DFT results

Compound; Symmetry; Functional; Result
Cd3Be5Se4Te4; R3m; PET-OMat-S (machine-learned potential); "shear modulus (Hill average) 23.97 GPa; Young's modulus (Hill average) 61.74 GPa; elastic constant C11 72.97 GPa; elastic constant C12 27.93 GPa; elastic constant C13 31.87 GPa; elastic constant C33 118.8 GPa"
Mg2HgSe2Te; Cm; PET-MAD-S 1.6 (machine-learned potential); "shear modulus (Hill average) 14.80 GPa; Young's modulus (Hill average) 39.83 GPa; Poisson's ratio (Hill average) 0.345; longitudinal speed of sound in a polycrystal 3.541 km/s; transverse speed of sound in a polycrystal 1.721 km/s; elastic Debye temperature 186.1 K"